Calculated properties

## Ge2MnRhSr (I-4m2, no. 119), (100) surface plane, slab thickness = 4.1 Å
HSE06 results
remark: doubtful: it includes the strain energy of another functional's geometry
surface energy per unit area: 1.01 J/m²

## PbYb (P4/mmm, no. 123), (110) surface plane, slab thickness = 5.0 Å
HISS results
remark: doubtful: it includes the strain energy of another functional's geometry
surface energy per unit area: 0.49 J/m²

## ZrTiMo2C4 (C2/m), (010) surface, 7.7 Å film
LDA results
remark: doubtful: it includes the strain energy of another functional's geometry
surface energy per unit area: 3.44 J/m²

## Hf5MoN6 (P-62m), (10-10) surface, 4.6 Å film
rev-vdW-DF2 results
remark: doubtful: it includes the strain energy of another functional's geometry
surface energy per unit area: 2.87 J/m²

## Ge2PdSrZn (I-4m2, no. 119), (100) surface plane, slab thickness = 4.3 Å
PBEsol results
surface energy per unit area: 0.98 J/m²

## MgCuS2 (P3m1), (11-20) surface, 3.8 Å film
LDA results
remark: doubtful: it includes the strain energy of another functional's geometry
surface energy per unit area: 0.53 J/m²

## ScZr2Au6 (C2/m), (010) surface, 15.3 Å film
r²SCAN results
surface energy per unit area: 1.03 J/m²

## MgPd4ScSn2 (R-3m, no. 166), (11-20) surface plane, slab thickness = 9.1 Å
PBEsol results
surface energy per unit area: 1.15 J/m²

## Al3CoCu2 (P3m1, no. 156), (11-20) surface plane, slab thickness = 6.8 Å
PBEsol results
surface energy per unit area: 1.60 J/m²

## InIrO4 (P2/c, no. 13), (001) surface plane, slab thickness = 7.9 Å
LDA (VWN) results
remark: doubtful: it includes the strain energy of another functional's geometry
surface energy per unit area: 1.61 J/m²

## AuHfN (I4/mmm, no. 139), (100) surface plane, slab thickness = 5.8 Å
optB88-vdW results
remark: doubtful: it includes the strain energy of another functional's geometry
surface energy per unit area: 1.68 J/m²

## Te (Pm-3m, no. 221), (001) surface plane, slab thickness = 9.7 Å
r²SCAN results
surface energy per unit area: 0.17 J/m²

## LaPRh (P63/mmc, no. 194), (11-20) surface plane, slab thickness = 8.2 Å
MS1 results
remark: doubtful: it includes the strain energy of another functional's geometry
surface energy per unit area: 1.31 J/m²

## Al3Ir (Pnma, no. 62), (100) surface plane, slab thickness = 10.6 Å
sX-LDA results
remark: doubtful: it includes the strain energy of another functional's geometry
surface energy per unit area: 2.15 J/m²

## As2BIn3Sb2 (Cm, no. 8), (010) surface plane, slab thickness = 4.2 Å
MACE-MPA-0+D3(BJ) (machine-learned potential) results
surface energy per unit area: 0.54 J/m²

## Au2Pd3Sn2 (C2/m, no. 12), (001) surface plane, slab thickness = 6.5 Å
r²SCAN results
surface energy per unit area: 0.90 J/m²

## Al3FeSc4 (P4/mmm, no. 123), (110) surface plane, slab thickness = 6.8 Å
HSE06 results
remark: doubtful: it includes the strain energy of another functional's geometry
surface energy per unit area: 1.74 J/m²

## Ag3Ga2Sr (C2/m, no. 12), (110) surface plane, slab thickness = 8.2 Å
PET-MAD-S 1.6 (machine-learned potential) results
surface energy per unit area: 0.93 J/m²

## AgCu8Pt3 (C2/m, no. 12), (001) surface plane, slab thickness = 6.4 Å
vdW-DF2 results
remark: doubtful: it includes the strain energy of another functional's geometry
surface energy per unit area: 0.91 J/m²

## MgScPt (P-62m), (10-10) surface, 12.3 Å film
PBEsol results
surface energy per unit area: 1.33 J/m²

## Ba2NbO4 (I4/mmm, no. 139), (001) surface plane, slab thickness = 13.2 Å
r²SCAN results
surface energy per unit area: 0.48 J/m²

## Si3Ti2V (Amm2, no. 38), (010) surface plane, slab thickness = 7.5 Å
LDA results
remark: doubtful: it includes the strain energy of another functional's geometry
surface energy per unit area: 2.36 J/m²

## BiC2Sc4Zn (P-6m2, no. 187), (11-20) surface plane, slab thickness = 6.7 Å
PBEsol results
surface energy per unit area: 1.30 J/m²

## ordered Mg0.25Cd0.75S0.25Te0.75 (P3m1, no. 156), (11-20) surface plane, slab thickness = 6.7 Å
PET-MAD-S 1.6 (machine-learned potential) results
surface energy per unit area: 0.28 J/m²

## Ga2LaPd2Sc (P-3m1, no. 164), (10-10) surface plane, slab thickness = 11.5 Å
HSE06 results
remark: doubtful: it includes the strain energy of another functional's geometry
surface energy per unit area: 1.52 J/m²

## TiNi2Si3 (I4/mmm), (101) surface, 3.7 Å film
r²SCAN results
surface energy per unit area: 1.97 J/m²

## PS3Tl (Immm, no. 71), (110) surface plane, slab thickness = 15.4 Å
PBEsol results
surface energy per unit area: 0.07 J/m²

## Ir2RuY4 (R-3m, no. 166), (0001) surface plane, slab thickness = 15.5 Å
HSEsol results
remark: doubtful: it includes the strain energy of another functional's geometry
surface energy per unit area: 0.97 J/m²

## Ge2Te3 (R-3m, no. 166), (11-20) surface plane, slab thickness = 8.1 Å
PBEsol results
surface energy per unit area: 0.34 J/m²

## IrRu3 (Imm2, no. 44), (100) surface plane, slab thickness = 8.1 Å
PBEsol results
surface energy per unit area: 3.89 J/m²

## AlCaPt2Sc (I-4m2, no. 119), (100) surface plane, slab thickness = 10.4 Å
HSEsol results
remark: doubtful: it includes the strain energy of another functional's geometry
surface energy per unit area: 1.25 J/m²

## HfMnSb2 (P-3m1, no. 164), (10-10) surface plane, slab thickness = 13.7 Å
PBEsol results
surface energy per unit area: 1.10 J/m²